Sn2CuPd9 (P4/mmm) was studied in r2SCAN meta-GGA, where its reflectance at 589 nm equals 66.77 %, its refractive index at 589 nm equals 2.338, its k at 589 nm equals 4.124 and its k at 193 nm equals 1.595.
ZnPd2FeSc4 (R-3m) was studied in DFT (PBEsol), where its bulk modulus K equals 113 GPa.